Calculated properties

- sapphire (Al$_2$O$_3$), pair made of La on the Al site and Zr on the Al site ($\mathrm{La_{Al}}$–$\mathrm{Zr_{Al}}$), charge -1, spin 1, about C1 symmetry, nucleus: Al with 6 O at 1.83 to 2.03 Å, 3.53 Å from the atom with the most spin: DD-PBE0 on HSE06 geometries ²⁷Al C$_Q$ -8.05 MHz, Voronoi atomic spin population ρ 0.004 electrons
- AlN, pair made of Hf on the Al site and Si on the Al site ($\mathrm{Hf_{Al}}$–$\mathrm{Si_{Al}}$), charge -1, spin 1/2, about Cs symmetry, nucleus: Al with 4 N at 1.88 to 1.90 Å, 5.5 Å from the atom with the most spin, mean of 2 alike: PBEsol on HSE06 geometries ²⁷Al C$_Q$ 2.34 MHz, Voronoi atomic spin population ρ 0.004 electrons
- bixbyite In$_2$O$_3$, pair made of Al on the In site and N on the O site ($\mathrm{Al_{In}}$–$\mathrm{N_{O}}$), charge +2, spin 1/2, on the In site with 6 O at a mean 2.19 Å, about C1 symmetry, nucleus: Al with 4 O at 1.85 to 1.96 Å and 1 N at 1.91 Å, part of the defect, 1.91 Å from the atom with the most spin: HSE06 ²⁷Al C$_Q$ -5.27 MHz, η 0.62, Voronoi atomic spin population ρ 0.001 electrons, integrated s spin density inside the atomic PAW sphere -0.002 electrons, PAW-sphere p spin population of the atom -0.002 electrons, atomic d spin population ρ$_d$ (PAW sphere) 0.002 electrons
- cubic Y2O3 (space group Ia-3), Al on Y's site next to Si on Y's site, charge 0, spin 1/2, on the Y site with 6 O at a mean 2.28 Å and the Y site with 6 O at a mean 2.28 Å, about C1 symmetry, nucleus: Al with 5 O at 1.84 to 2.08 Å, part of the defect, 5.55 Å from the atom with the most spin: HSE06 (remark: this charge is never the stable one; the sign means little, as η is near 1) ²⁷Al C$_Q$ -8.94 MHz, η 0.91
- Ge, pair made of an Al substitutional and a S substitutional ($\mathrm{Al_{Ge}}$–$\mathrm{S_{Ge}}$), at the measured lattice, charge 0, spin 1/2, about C3v symmetry, nucleus: Al with 1 S at 2.41 Å and 3 Ge at 2.46 Å, part of the defect, 3.95 Å from the atom with the most spin: PBEsol on HSE06 geometries (remark: the cell is far too small for this state; sensitive to the k-mesh) ²⁷Al C$_Q$ 11.9 MHz, Voronoi atomic spin population ρ 0.013 electrons